| Formula | Space group | System | Functional | a-axis lattice thermal conductivity of a single 100 nm grain [W/mK] | b-axis lattice thermal conductivity of a single 100 nm grain [W/mK] | Intragrain lattice thermal conductivity along c for a grain size of 100 nm [W/mK] |
|---|---|---|---|---|---|---|
| Zn4RbAs3 | P4/mmm | at 300 K | r2SCAN meta-GGA | 1.7 | 1.7 | 0.45 |